| crystal | space group | case | method | remark | result |
|---|---|---|---|---|---|
| non-crystalline Ga-Zn oxide of metal composition Ga:Zn = 1:2 | - | O atom (bonded to 1 Ga and 2 Zn; 3.66 Å from the defect) at an O vacancy (charge 0; the missing O was bonded to 1 Ga and 3 Zn; nearest metals Zn at 1.5 Å, Ga at 1.7 Å, Zn at 2.2 Å, Zn at 2.2 Å and Zn at 3.3 Å) | HSE06 on r²SCAN geometries | such values missed their lab check; a learned potential made the glass | ¹⁷O NMR quadrupolar coupling parameter C_Q 5.06 MHz |
| Ru | P6₃/mmc | solute Co on the (0001) surface, unreconstructed, with the B step (close-packed, with a triangular microfacet), on the vicinal (01-19) surface with terraces 10.5 Å wide on average, between A and B steps in turn, one Co per 8.1 Å of step, with Co in place of a top-layer Ru atom at the step's foot | LDA on rescaled PBEsol geometries | - | local magnetic moment on Co 0.0 Bohr magnetons |
| TiC | Fm3̄m | Cd substituting for Ti | r2SCAN | - | q_Bader(Cd) 0.90 e; local magnetic moment on Cd 0 Bohr magnetons; shortest cadmium-carbon distance 2.29 Å |
| 4H-SiC | - | Se substituting for C, 4H polytype, charge +1, spin 1/2, on the hexagonal site of C, about Cs symmetry, nucleus: C with 4 Si at 1.84 to 1.89 Å, 1.84 Å from the atom with the most spin, mean of 2 alike | HSE06 | - | principal ¹³C hyperfine coupling constant of smallest magnitude 18.8 MHz; A(¹³C) principal value (second largest in magnitude) 19.1 MHz; largest-magnitude principal component of the carbon-13 HFC tensor 24.5 MHz; core-polarization contribution to the ¹³C isotropic hyperfine coupling constant -0.51 MHz |
| short-circuited Mo(110)/Hf₀.₅Zr₀.₅O₂(001)/Mo(110) capacitor with a polar Pca2_1 film | - | 8 cation planes thick, ordered alloy, at +1% biaxial strain, bcc Mo strained to fit the film, abrupt single-domain model, polarization counted from cubic fluorite | TASK on r²SCAN+rVV10 geometries | the same calculation in r2SCAN+rVV10 missed its lab check; includes any change in the interface's bonding | ΔφBn on switching P from pointing toward the electrode to pointing away from it 0.24 eV |
| the gas-phase dissociative electron attachment e⁻ + P(NEtMe)2(OH) → P(NEtMe)(OH)⁻ + NEtMe | - | - | r²SCAN-D4//ωB97X-D3(BJ) | not checked against measurements | thermodynamic threshold energy at 0 K 2.29 eV |
| non-crystalline Ga-Zn oxide of metal composition Ga:Zn = 5:1 | - | Ga atom (bonded to 5 O; 3.54 Å from the defect) at an O vacancy holding one H (charge +1; as H on metal; the missing O was bonded to 3 Ga; nearest metals Ga at 1.6 Å, Ga at 2.0 Å, Ga at 3.0 Å, Ga at 3.1 Å and Zn at 3.3 Å) | r2SCAN | not checked against measurements; a learned potential made the glass; includes a lasting rearrangement of the glass; without the cell's charged background, about 0.2 eV higher per unit of positive charge; with the core hole its sign may differ | initial-state contribution to the Ga 1s binding energy shift from the average over Ga atoms in the defect-free film -0.36 eV; initial-state Ga 1s core-level binding energy shift relative to the same atom in the defect-free structure -0.31 eV |
| Sc-O bond-breaking step in the wet etch of Sc(OH)₂(H₂O)-OSi(OH)₃ (cluster model of Sc silicate) by aqueous HF with H₃O⁺ | - | 3 further explicit waters, etchant at 1 mol/L, its parts already together, a path on which the metal first binds the new group | ωB97M-V/SMD//B3LYP-D4 | this method missed its lab check; includes the metal's uptake of water; the metal may hold too few waters; forms with a further bridge, which can be much lower, were left out | Gibbs free energy of the reactant complex relative to the separated reactants at 25 °C -129.4 kJ/mol; relative Gibbs energy of TS1 (Sc-F formation, 25 °C, separated reactants taken as zero) -103.0 kJ/mol; ΔG for forming the first intermediate, with the bond unbroken and a new non-water ligand on the metal, from the separate reactants at 25 °C -157.8 kJ/mol; Gibbs free energy change from the isolated reactants to the second transition state (involving 2 H transfers) at 25 °C -112.5 kJ/mol; ΔG(IM2) relative to isolated reactants (bond unbroken, new metal-bound group other than H₂O, T = 25 °C) -128.0 kJ/mol; relative Gibbs energy of TS3 (Sc-O scission, 25 °C, separated reactants = 0) -106.1 kJ/mol |